YNi₄In₆ (No. 121) / r2SCAN / electrons per atom (filled shells, In 5p) 2.2 / band centre from the Fermi level (filled shells, In 5p) -3.09 eV